Simulation summary

As measured, unstrained AlAs (F-43m) has a refractive index of 3.2 (300 K). As measured, unstrained AlAs (zincblende, F-43m) has an electronic permittivity of 8.18. We ran PBE on AlAs (at the lattice parameters of AlP) and found that its direction-averaged optical dielectric constant is 8.946, its mean long-wavelength refractive index is 2.991 and its refractive index difference ne − no is 0.000.
We ran PBEsol+D3(BJ) on antifluorite Rb2Se (under biaxial strain of +1.6% in the (110) plane) and found that its direction-averaged optical dielectric constant is 3.382 and its mean long-wavelength refractive index is 1.839.